Simulation summary

Mo(110), with half a layer of O in threefold hollows (2×1), surface Mo atom (bonded to H, O and 10 Mo, and to As of the adsorbate; 1.1 Å below the adsorbate-free surface's top heavy atom; one of 2 alike) beside reacted AsH3 (split into AsH (on Mo) and 2 × H (on Mo)), coverage 0.89 per nm² / r²SCAN ΔSCF on r²SCAN+rVV10 geometries (remark: its lab check passed, but had no case like this; other products may be lower) / Mo 3d5/2 core-level binding energy relative to EF (calibrated against one experimental peak) 228.07 eV / Mo 3d5/2 binding energy shift relative to the substrate peak 0.17 eV / initial-state component of the Mo 3d5/2 binding energy shift with respect to the substrate line 0.24 eV / Mo 3d5/2 final-state shift vs. the substrate line -0.07 eV